DFT results

HfO2 [No. 14], (-111) cleavage, monoclinic baddeleyite phase, a < b < c, β = 100°, cleaved between atomic layers 0.67 Å apart, both surfaces O-terminated; r2SCAN (remark: on a k-mesh that may miss the band edges); calculated band-gap energy at an unrelaxed cleavage opening of 0.15 Å: 4.48 eV; calculated band-gap energy at an unrelaxed cleavage opening of 0.3 Å: 4.36 eV; calculated band-gap energy at an unrelaxed cleavage opening of 0.4 Å: 4.27 eV; calculated band-gap energy at an unrelaxed cleavage opening of 0.45 Å: 4.23 eV; calculated band-gap energy at an unrelaxed cleavage opening of 0.6 Å: 4.10 eV; calculated band-gap energy at an unrelaxed cleavage opening of 0.8 Å: 3.95 eV
B20 CoSi(001) / 7 atomic planes of N-terminated rock-salt TiN(111) / B20 CoSi(001) junction, stacking sequence from the bottom, 5:12:5 surface-cell match, coherency strain at most 2.4%, relative azimuthal rotation of close-packed rows between neighbours 7° then 7°; PBEsol + Landauer transport (remark: the same calculation in r2SCAN missed its lab check on sharp joins of pure metals; an idealized interface; may not be converged; sensitive to the cell, as the crystal has few channels; its magnetic state is unsure); spin-up specific resistance: 71.8 fΩ m²; AR_↓: 67.1 fΩ m²
amorphous In-Ga-Zn oxide (In:Ga:Zn = 2:1:2), O atom (of those within 4 Å) whose 1s level changes most at interstitial H (charge -1); r2SCAN ΔSCF (remark: not checked against measurements; a learned potential made the glass; some sites aren't minima in HSE06; some sites include a lasting rearrangement of the glass; most sites probably have a lower form); 1σ scatter in ΔEB(O 1s) over 16 sites: 0.33 eV
the reaction cyclo[CH(SiCl)CHCHCHCH]* → cyclo[CH(Si)CHCHCHCH]* + Cl* on Si-terminated C49-TiSi2(021) (axes a < c < b); RPBE//rev-vdW-DF2 (remark: not checked against measurements); surface reaction energy ΔE, each adsorbate in its own cell: -0.44 eV